r2SCAN-D4//ωB97X-D3(BJ) gives the gas-phase ion-pair formation e⁻ + SnCl2(PMe3) → SnCl2⁻ + PMe3⁺ + e⁻ (remark: not checked against measurements) a thermodynamic threshold energy at 0 K of 7.03 eV.
rev-vdW-DF2 predicts that the bond scission of adsorbed CH₃CNHCH₃ that gives CH₃CNHCH₂* and H* on iridium (111) has a C–H distance in the transition state, breaking bond of 1.42 Å, a magnitude of the imaginary frequency at the transition state in the rigid-slab approximation of 780 1/cm, a transition-state net Bader charge of the adsorbate of 0.21 e and a ZPE(TS) − ZPE(reactant state) of -0.16 eV.